compound & symmetry & theory & density [g/cm^3] & mean distance to the closest neighbouring atom [angstrom] & lattice parameter along the a axis [angstrom] & average of the 8 shortest interatomic distances from the Au site [angstrom] \\
\hline
cubic CaLaAuGa & F-43m & r2SCAN meta-GGA & 7.240 & 3.214 & 7.422 & 3.214 \\